Task: estimate the HSE06 on r2SCAN+rVV10 geometries result for a free-standing ZrO2 slab (parent phase: non-polar orthorhombic Pbcn, orientation: (101), cation layers: 7) (indexed on a 5.0 × 5.6 × 5.2 Å cell, bare) (remark: not checked against measurements; the Pbcn crystal isn't quite a minimum; the k-mesh can miss a band edge).
Answer: ionisation energy (face with the higher vacuum level) 7.23 eV, ionisation energy (face with the lower vacuum level) 6.57 eV, electron affinity (face with the higher vacuum level) 2.50 eV, electron affinity (face with the lower vacuum level) 1.84 eV and calculated band gap (counting any surface states) 4.73 eV

Q: What does r2SCAN+rVV10 give for a free-standing (001) slab of tetragonal (P42/nmc) Hf0.5Zr0.5O2 with 6 cation layers (indexed on a 3.6 × 3.6 × 5.2 Å cell, Hf and Zr in alternate planes, with 2 H2O taken up on each face per 26 Å² cell) (remark: the same calculation in HSE06 missed its lab check; it may have no barrier to the lower form; sensitive to the arrangement of H; only metastable; the k-mesh can miss a band edge)?
A: The ionisation energy (from the bulk band edge, mean of both faces) is 6.60 eV.

Task: estimate the HSE06 on r2SCAN+rVV10 geometries result for a substrate-free HfO2 film with a thickness of 6 cation layers, cut parallel to the (010) plane of the polar Pca21 crystal (polar axis c, with 1 HCl taken up on each face per 26 Å² cell) (remark: this method missed its lab check; sensitive to the arrangement of H; the k-mesh can miss a band edge).
Answer: ionisation energy (from the bulk band edge, mean of both faces) 9.32 eV